Computed values

Calculations on hexagonal-diamond Ge (space group P6_3/mmc) with GFN1-xTB (tight binding) yield an elastic modulus C44 of 26.69 GPa, a Hill-averaged Poisson ratio of 0.320, a Vickers hardness (empirical model) of 4.326 GPa, a longitudinal sound velocity v_l (polycrystalline) of 4.669 km/s, a v_t (polycrystal) of 2.405 km/s and a Debye temperature (elastic) of 276.6 K. When Ge (Fd-3m) is measured, the Poisson's ratio is 0.28, the microindentation hardness is 800 kgf/mm² (single crystal) and the longitudinal speed of sound is 5.41 km/s. When Ge (cubic, Fd-3m) is measured, the transverse speed of sound is 3.2 km/s and the Debye temperature is 366 K (300 K).